Computed values

r²SCAN+rVV10 run on LiTmTe2 [P-3m1, trigonal], (0001) slab, alternative termination (remark: may be polar) finished: surface energy = 0.94 J/m²
LDA run on Li2Mg2Cu [R-3m, rhombohedral], (01-12) slab finished: surface energy = 0.83 J/m²
r2SCAN run on AlSiTe [R-3m, rhombohedral], (0001) slab finished: surface energy = 0.03 J/m²
r2SCAN run on Y2Ir2Ga [C2/c], (001) surface finished: surface energy = 1.48 J/m²
r2SCAN run on Nb3WMo6 [P21/m, monoclinic], (10-1) slab finished: surface energy = 3.19 J/m²
r2SCAN run on NiPdP [P-62m, hexagonal], (21-31) slab, nonmagnetic calculation finished: surface energy = 1.00 J/m²
r2SCAN run on Bi2FeO6 [P321, trigonal], (30-32) slab finished: surface energy = 0.59 J/m²
r2SCAN run on Nd2Tc2O7 [Fd-3m], (110) surface finished: surface energy = 1.41 J/m²
r²SCAN+rVV10 run on CuGeAsTe [R3m, rhombohedral], (01-12) slab finished: surface energy = 0.45 J/m²
r2SCAN run on FeSbS [P21/c, monoclinic], (11-1) slab, nonmagnetic calculation finished: surface energy = 1.15 J/m²
r2SCAN run on Co4Rh [I4/m, tetragonal], (310) slab finished: surface energy = 2.34 J/m²
r2SCAN run on ThCoBC [P4/nmm, tetragonal], (001) slab, nonmagnetic calculation finished: surface energy = 1.47 J/m²
r2SCAN run on CaCuSn3 [Cmmm], (010) surface finished: surface energy = 0.82 J/m²
r²SCAN+rVV10 run on MgSnBi2 [I-42d, tetragonal], (213) slab finished: surface energy = 0.55 J/m²
r²SCAN+rVV10 run on CaY2Te4 [P2/m, monoclinic], (10-1) slab finished: surface energy = 0.53 J/m²
r2SCAN run on double perovskite strontium yttrium tantalate, (11-3) slab finished: surface energy = 1.28 J/m²